First-principles data

## Cs2AgCuO4(010) surface (No. 38), 10.4 Å thick
r2SCAN meta-GGA results
surface energy: 0.19 J/m²

## PdGa3 (Cmcm), (100) surface, 6.8 Å film
r2SCAN meta-GGA results
surface energy: 0.87 J/m²

## IrNi(001) surface (No. 141), 9.3 Å thick
MS-B86bl results
surface energy: 3.21 J/m²

## Hg3S2Se(010) surface (No. 9), 12.7 Å thick
Stillinger-Weber (force field) results
surface energy: 0.60 J/m²

## AlBNP(11-20) surface (No. 156), 4.7 Å thick
BEEF-vdW results
remark: doubtful: it includes the strain energy of another functional's geometry
surface energy: 1.43 J/m²

## Li2WO4-IV(001) surface (No. 15), 12.5 Å thick
r2SCAN meta-GGA results
surface energy: 0.52 J/m²

## TiMnSb(001) surface (No. 62), 11.7 Å thick
BLYP results
remark: doubtful: it includes the strain energy of another functional's geometry
surface energy: 1.15 J/m²

## Ag3TeSe4(010) surface (No. 31), 14.5 Å thick
HSE06 hybrid DFT results
remark: doubtful: it includes the strain energy of another functional's geometry
surface energy: 0.09 J/m²

## LaScNi2Ga2(10-10) surface (No. 164), 7.4 Å thick
SOGGA results
remark: doubtful: it includes the strain energy of another functional's geometry
surface energy: 1.33 J/m²

## Ca3Zn2Ga(110) surface (No. 123), 5.1 Å thick
DFT (PBEsol) results
surface energy: 0.70 J/m²

## ScSeS (P-1), (010) surface, 9.6 Å film
SevenNet-0 (machine-learned potential) results
surface energy: 0.25 J/m²

## FrZnAs(11-20) surface (No. 187), 10.6 Å thick
DFT (PBEsol) results
surface energy: 0.33 J/m²

## CsCaMnCl6 (C2), (100) surface, 6.9 Å film
PET-OMat-S (machine-learned potential) results
surface energy: 0.10 J/m²

## CsCl-type ScAu(110) surface, 14.2 Å thick
r2SCAN+SOC results
remark: doubtful: it includes the strain energy of another functional's geometry
surface energy: 1.23 J/m²

## Sr5AgO6(010) surface (No. 12), 15.8 Å thick
HSEsol results
remark: doubtful: it includes the strain energy of another functional's geometry
surface energy: 0.96 J/m²

## Pd6AuIn8(11-20) surface (No. 148), 7.8 Å thick
DFT (PBEsol) results
surface energy: 1.22 J/m²

## BaSnO3(11-20) surface (No. 148), 5.7 Å thick
rigid-ion Morse (force field) results
surface energy: 1.12 J/m²

## Ti3AsSe3(10-10) surface (No. 176), 8.5 Å thick
HSEsol results
remark: doubtful: it includes the strain energy of another functional's geometry
surface energy: 0.98 J/m²

## RuRh2Pt(100) surface (No. 119), 5.7 Å thick
HSE03 results
remark: doubtful: it includes the strain energy of another functional's geometry
surface energy: 2.70 J/m²

## CaGa3Al (I4mm), (100) surface, 8.6 Å film
HSE06 hybrid DFT results
remark: doubtful: it includes the strain energy of another functional's geometry
surface energy: 0.72 J/m²

## Ti3Zn2Ga (P4/mmm), (110) surface, 7.9 Å film
r2SCAN meta-GGA results
surface energy: 1.79 J/m²

## TiMo3(110) surface (No. 225), 11.0 Å thick
r2SCAN meta-GGA results
surface energy: 2.71 J/m²

## Ge11C (C2), (100) surface, 12.2 Å film
MS0 results
remark: doubtful: it includes the strain energy of another functional's geometry
surface energy: 0.70 J/m²

## Hf4SiP(101) surface (No. 124), 4.0 Å thick
r2SCAN meta-GGA results
surface energy: 2.12 J/m²